r2SCAN run on monoclinic ZnSiPSb (Cc, No. 9), (001) biaxial strain, ε = -0.75% (remark: doubtful) finished: ε(0) = 13.6